| crystal | system | functional | remark | E_ads of the molecule (negative = bound) [eV] |
|---|---|---|---|---|
| amorphous HfO2 with 6.7 OH per nm² | trimethylindium adsorbed on a full inhibitor layer of (dimethylamino)trimethylsilane (bound by SiMe3(NMe2) + H* → SiC3H9* + C2H7N; 2.5 per nm²), less one molecule per cell,, 1.19 nm² cell | rev-vdW-DF2//r²SCAN+rVV10 | not checked against measurements; one patch of a glass that a learned potential made | -0.92 |